Calculated properties

compound; symmetry; functional; remark; energy of formation [eV/atom]; measured
Br1 Mn2 P1; R-3m; SevenNet-0 (machine-learned potential); not the ground state; -0.26; -
ZrPd4Te5Se5; P3m1; r2SCAN+rVV10; -; -0.46; -
Au10 Ba1 La1; Pmmm; PET-MAD-S 1.6 (machine-learned potential); -; -0.41; -
Cd1 Se1 Sn1 Te1; P4/mmm; GGA-PBE; -; -0.35; -
Cu1 Ga1 O4 Si1; Cc; GGA-PBE; -; -1.74; -
Hf1 O6 Zr2; P-3m1; LDA; doubtful: it includes the strain energy of another functional's geometry; -3.95; -
ordered Sc0.6In0.2Ga0.2N; R3m; GGA-PBE; doubtful: it includes the strain energy of another functional's geometry; -1.07; -
antiferrodistortive SrTiO3; -; r²SCAN; -; -3.46; SrTiO3 (cubic, Pm-3m): formation enthalpy = -3.4631 eV/atom (298 K)